Simulation summary

gas-phase dissociative electron attachment e⁻ + MgPhCl → MgPh⁻ + Cl by r²SCAN-D4//ωB97X-D3(BJ) (remark: not checked against measurements) => thermodynamic threshold energy at 0 K 3.76 eV